DFT results

Formula & Symmetry & Case & experiment & Functional & Remark & Result \\
\hline
wurtzite Al0.75Sc0.25N with Zn on 8.33% of the cation sites and O on 8.33% of the anion sites & - & σ = 0, single SQS configuration, Al32Sc12Zn4N44O4 & - & r2SCAN+rVV10 & this method missed its lab check & high-frequency dielectric constant perpendicular to the c axis 4.79; optical dielectric constant along the c-axis 4.98 \\
a-In–Ga–Zn–O with cation ratio In:Ga:Zn = 10:1:1 & - & O atom (bonded to 4 In at 2.14 to 2.28 Å), sample 3, generated by quenching, no defect introduced & - & LAK on r2SCAN geometries & such values missed their lab check; a learned potential made the glass & ¹⁷O quadrupole coupling constant (C_Q) 1.38 MHz \\
pair of neutral Kr and Ir atoms in vacuum & - & lowest state found, φ defined by V(r) = (Z_1Z_2e²/4πε_0r)φ(r) & - & scalar-relativistic r2SCAN & not checked against measurements & screening function at r = 0.8 Å 0.0118; screening function at r = 0.9 Å 0.00821; screening function at r = 1 Å 0.00570 \\
amorphous InGaZnO4 with one O atom replaced by N & - & 3-fold O site, pre-defect bonds to In of 2.05/2.06/2.12 Å & - & HSE & a learned potential made the glass; not checked against measurements, and a related check on crystals missed; the RPA puts such levels lower in energy; one site in one model; includes a lasting rearrangement of the glass & charge-state transition level (1+/1-) under the CBM 0.89 eV \\
*CHCCHC → *CCHCC + *H over Ir(211) & - & - & - & r2SCAN+rVV10//rev-vdW-DF2 & not checked against measurements & surface reaction energy ΔE, each adsorbate in its own cell 0.03 eV \\
atomic fluorine on the bare TiN(100) surface & - & 0.86 adsorbates per nm² & - & rev-vdW-DF2 & - & minimum F-Ti distance between adsorbate F and surface Ti 1.83 angstrom \\
B2 TiRh & Pm-3m & - & - & RPBE & not checked against measurements; the lattice has imaginary phonons at 295 K in one or more functionals & ballistic conductance per unit area across the (001) plane 1.34 ×10¹⁵ S/m²; ballistic conductance per unit area across the (110) plane 1.36 ×10¹⁵ S/m²; ballistic conductance per unit area across the (111) plane 1.38 ×10¹⁵ S/m²; orientation-averaged ballistic conductance per unit area 1.36 ×10¹⁵ S/m² \\
zinc-blende GaAs & F-43m & Ti on Ga's site, in its lowest form at each charge & GaAs (F-43m): defect level above the valence band 0.6 eV (for Ti, donor, substitutional, DLTS) & r²SCAN & - & charge-state transition level (1+/0) referenced to the VBM 0.38 eV; shift per unit pressure of the (+1/0) defect level measured from the valence band edge, E_T − E_V -1 meV/GPa; ∂(E_CBM − ε(+1/0))/∂P 111 meV/GPa \\
bare W(100) surface & - & one impact of a neutral 15 eV He atom, incident along the normal, on a line that passes 0.35 Å from W 1.5 Å below the top and 1.87 Å from W 3.1 Å below the top, slab at 0 K, at the moment of the greatest force on the projectile & - & PBEsol on r2SCAN geometries & not checked against measurements; one trajectory, not a mean & system potential energy measured from that of the unperturbed target and the free projectile 12.69 eV \\
gaseous CuCl2 & - & - & - & ωB97M-V//PBE0-D3(BJ) & - & ground-state spin multiplicity, M = 2S + 1 2 \\
amorphous SiO2 with 4.1 OH per nm² & - & reaction Ru(tmm)(CO)3 → Ru(tmm)(CO)2* + CO (Ru(tmm)(CO)3 = tricarbonyl(trimethylenemethane)ruthenium) at a full inhibitor layer of CF3COOH (bound by CF3COOH + OH* → C2O2F3* + H2O; 3.4 per nm²), less one molecule per cell,, 1.45 nm² cell & - & rev-vdW-DF2//r2SCAN+rVV10 & not checked against measurements; an unconfirmed saddle; one patch of a glass that a learned potential made; the slab has a lower form & transition-state level, with the zero of energy at the separated reactants 1.41 eV; reaction barrier from the adsorbed state 1.95 eV; transition-state destabilization by the inhibitor (positive if raised), inhibited minus uninhibited surface at their respective best sites 0.33 eV \\
a bilayer of α-In2Se3-type In2S3 (fourfold side down) in AbBcA BcCaB stacking & - & sites lettered from the bottom, anions in capitals & - & optB86b-vdW & not checked against measurements; rough, as the gap is nearly or fully closed; a layer's own planes slip at some shifts, so it may keep its form only by symmetry & absolute VBM position (referenced to the vacuum above) -7.157 eV; E_CBM − E_vac (top side) -7.142 eV \\